| crystal | symmetry | method | formation energy per atom [eV atom⁻¹] |
|---|---|---|---|
| AgIrO3 | #63 | r²SCAN | -0.55 |
| InGa2Se3 | #63 | r²SCAN+rVV10 | -0.66 |
| LaPtSi | #109 | r²SCAN | -1.25 |
| Ac2Cu2I | #187 | r²SCAN+rVV10 | -0.67 |
| TiNF | #57 | r²SCAN+rVV10 | -2.56 |
| ScFeGe | #189 | r²SCAN | -0.57 |
| La2Ir2Si2I | #139 | r²SCAN+rVV10 | -1.17 |
| BaNi2Ge | #63 | r²SCAN | -0.35 |
| LiCuS | Cmcm | r²SCAN+D4 | -0.72 |
| Li4Ge3Te6 | #5 | r²SCAN+rVV10 | -0.54 |
| Cs3RbAg4 | Im-3m | r²SCAN+rVV10 | 0.16 |
| K3NbTe3Se | Pnma | r²SCAN+rVV10 | -1.06 |